Simulation summary

Formula; Space group; Case; Functional; Result
MoₓRh₁₋ₓO₂ (x = 0.5); P4₂/mnm; random solid solution; r²SCAN+U; "mean nearest-neighbour Mo–O distance 1.99 angstrom; mean nearest-neighbour Rh–O distance 2.00 angstrom"
HfₓV₁₋ₓO₂ (x = 0.938); P2₁/c; random solid solution; DFT-r2SCAN; "mean nearest-neighbour Hf–O distance 2.14 angstrom; mean nearest-neighbour V–O distance 2.08 angstrom"
LuₓGd₁₋ₓTaO₄ (x = 0.875); P2/c; random solid solution; DFT-r2SCAN; "mean nearest-neighbour Lu–O distance 2.34 angstrom; mean nearest-neighbour Gd–O distance 2.39 angstrom"
Al₁₋ₓPtₓ (x = 0.746); Fm3̄m; random solid solution; DFT-r2SCAN; "average Al–Al nearest-neighbor distance 3.00 angstrom; mean nearest-neighbour Al–Pt distance 2.68 angstrom; average Pt–Pt nearest-neighbor distance 2.83 angstrom"
Ba3V1.5As0.5O8; R-3m; random alloy; DFT-r2SCAN; "mean nearest-neighbour V–O distance 1.71 angstrom; mean nearest-neighbour As–O distance 1.69 angstrom"
ZrₓNb₁₋ₓO₂ (x = 0.938); P2₁/c; random solid solution; DFT-r2SCAN; "mean nearest-neighbour Zr–O distance 2.16 angstrom; mean nearest-neighbour Nb–O distance 2.13 angstrom"
AlₓMn₁₋ₓAs (x = 0.733); F4̄3m; random solid solution; DFT-r2SCAN; "mean nearest-neighbour Al–As distance 2.46 angstrom; mean nearest-neighbour Mn–As distance 2.48 angstrom"
SrNbₓTi₁₋ₓO₃ (x = 0.25); Pm3̄m; random solid solution; DFT-r2SCAN; "mean nearest-neighbour Nb–O distance 1.99 angstrom; mean nearest-neighbour Ti–O distance 1.97 angstrom"
Pd₃Si₀.₂₅P₀.₇₅; Pnma; random solid solution; DFT-r2SCAN; "mean nearest-neighbour Pd–Si distance 2.43 angstrom; mean nearest-neighbour Pd–P distance 2.42 angstrom"
AgGaₓAl₁₋ₓO₂ (x = 0.367); R3̄m; random solid solution; DFT-r2SCAN; "mean nearest-neighbour Ga–O distance 1.99 angstrom; mean nearest-neighbour Al–O distance 1.92 angstrom"
Sc0.125Y0.875VO4; I41/amd; random alloy; DFT-r2SCAN; "mean nearest-neighbour Sc–O distance 2.28 angstrom; mean nearest-neighbour Y–O distance 2.36 angstrom"
BaMo₀.₇Zr₀.₃(PO₄)₂; P1̄; random solid solution; r²SCAN+U; "mean nearest-neighbour Mo–O distance 2.03 angstrom; mean nearest-neighbour Zr–O distance 2.08 angstrom"
InP₁₋ₓSbₓ (x = 0.889); F4̄3m; random solid solution; r²SCAN+rVV10; "mean nearest-neighbour In–P distance 2.60 angstrom; mean nearest-neighbour In–Sb distance 2.82 angstrom"
CaCrAlO₄; Pnma; random solid solution; r²SCAN+U; "mean nearest-neighbour Cr–O distance 2.00 angstrom; mean nearest-neighbour Al–O distance 1.95 angstrom"
SnTe₁₋ₓAsₓ (x = 0.5); Fm3̄m; random solid solution; r²SCAN+rVV10; "mean nearest-neighbour Sn–Te distance 3.12 angstrom; mean nearest-neighbour Sn–As distance 2.94 angstrom"
CaSnₓRh₁₋ₓO₃ (x = 0.75); Pnma; random solid solution; DFT-r2SCAN; "mean nearest-neighbour Sn–O distance 2.06 angstrom; mean nearest-neighbour Rh–O distance 2.02 angstrom"
CuGa0.5B0.5S2; I-42d; random alloy; DFT-r2SCAN; "mean nearest-neighbour Ga–S distance 2.27 angstrom; mean nearest-neighbour B–S distance 1.97 angstrom"
(MgₓPd₁₋ₓ)₂Si (x = 0.9285); Fm3̄m; random solid solution; DFT-r2SCAN; "mean nearest-neighbour Mg–Si distance 2.73 angstrom; mean nearest-neighbour Pd–Si distance 2.60 angstrom"
Co₂Mn₀.₂₅V₀.₇₅Al; Fm3̄m; random solid solution; DFT-r2SCAN; "mean nearest-neighbour Co–Mn distance 2.51 angstrom; mean nearest-neighbour Co–V distance 2.46 angstrom"
Gd₂Ti₀.₂₅Sn₁.₇₅O₇; Fd3̄m; random solid solution; DFT-r2SCAN; "mean nearest-neighbour Ti–O distance 1.98 angstrom; mean nearest-neighbour Sn–O distance 2.06 angstrom"
GdTiₓSc₁₋ₓO₃ (x = 0.875); Pnma; random solid solution; r²SCAN+U; "mean nearest-neighbour Ti–O distance 2.05 angstrom; mean nearest-neighbour Sc–O distance 2.09 angstrom"
Nb3Te0.5Ga0.5; Pm-3n; random alloy; DFT-r2SCAN; "mean nearest-neighbour Nb–Te distance 2.94 angstrom; mean nearest-neighbour Nb–Ga distance 2.89 angstrom"
Sc0.2In1.8Ge2O7; C2/m; random alloy; DFT-r2SCAN; "mean nearest-neighbour Sc–O distance 2.12 angstrom; mean nearest-neighbour In–O distance 2.18 angstrom"
Ti₂In₀.₂₅Ga₀.₇₅N; P6₃/mmc; random solid solution; DFT-r2SCAN; "mean nearest-neighbour Ti–In distance 2.86 angstrom; mean nearest-neighbour Ti–Ga distance 2.81 angstrom; average In–In nearest-neighbor distance 3.07 angstrom; mean nearest-neighbour In–Ga distance 3.03 angstrom; average Ga–Ga nearest-neighbor distance 2.99 angstrom"
BeS0.369Se0.631; F-43m; random alloy; DFT-r2SCAN; "mean nearest-neighbour Be–S distance 2.13 angstrom; mean nearest-neighbour Be–Se distance 2.22 angstrom"
Cu₂MgSiSe₁.₅S₂.₅; Pmn2₁; random solid solution; DFT-r2SCAN; "mean nearest-neighbour Cu–Se distance 2.42 angstrom; mean nearest-neighbour Cu–S distance 2.30 angstrom; mean nearest-neighbour Mg–Se distance 2.57 angstrom; mean nearest-neighbour Mg–S distance 2.47 angstrom; mean nearest-neighbour Si–Se distance 2.28 angstrom; mean nearest-neighbour Si–S distance 2.15 angstrom"
CuGa0.5Fe0.5S2; I-42d; random alloy; DFT-r2SCAN; "mean nearest-neighbour Ga–S distance 2.29 angstrom; mean nearest-neighbour Fe–S distance 2.27 angstrom"
Cu₂ZnGe₀.₈₇₅Sn₀.₁₂₅S₄; I4̄2m; random solid solution; DFT-r2SCAN; "mean nearest-neighbour Ge–S distance 2.26 angstrom; mean nearest-neighbour Sn–S distance 2.42 angstrom"
(FeₓIn₁₋ₓ)₂O₃ (x = 0.625); R3̄c; random solid solution; r²SCAN+U; "mean nearest-neighbour Fe–O distance 2.06 angstrom; mean nearest-neighbour In–O distance 2.17 angstrom"
SrMoₓRu₁₋ₓO₃ (x = 0.75); P4/mmm; random solid solution; r²SCAN+U; "mean nearest-neighbour Mo–O distance 2.02 angstrom; mean nearest-neighbour Ru–O distance 2.00 angstrom"
ZrₓHf₁₋ₓGe₂ (x = 0.75); Cmcm; random solid solution; DFT-r2SCAN; "mean nearest-neighbour Zr–Ge distance 2.90 angstrom; mean nearest-neighbour Hf–Ge distance 2.89 angstrom"
Ni₂.₁₆₇Co₀.₈₃₃V₂O₈; Cmce; random solid solution; r²SCAN+U; "mean nearest-neighbour Ni–O distance 2.06 angstrom; mean nearest-neighbour Co–O distance 2.08 angstrom"